α-quartz SiO2 in P3221, Sc on Si's site, charge 0, spin 1/2, about C1 symmetry, nucleus: O with 2 Si at 1.60 to 1.63 Å, 2.52 Å from the atom with the most spin
functional: HSE06
remark: HSE06, which gave the structure, may spread the hole too far
net p spin on the atom (in its PAW sphere): 0.078 electrons